Formula, System, Theory, Remark, net Bader charge of the hafnium atom in the ground state [e], Bader charge of Hf with the core hole (hole charge included) [e], Adsorbate Bader electron gain in the core-hole state (overstates charge transfer)
"hydroxylated monoclinic HfO2(-111), with 2.3 terminal OH and 2.3 bridging OH per nm²", "Hf atom (in C9H17HfN2O3; bonded to 2 N and 5 C, and to 2 O of the surface) of the adsorbed product of the step O-Hf(C5H5)(NMe2)2* + O3 → O-Hf(C5H5)(NMe2)(NMeCH2-OOOH)* (earlier: HfCp(NMe2)3 binds at O-H and loses NMe2 as HNMe2), coverage 0.76 per nm²", r2SCAN on r2SCAN+rVV10 geometries, the product may have lower forms, 2.37, 2.34, 0.36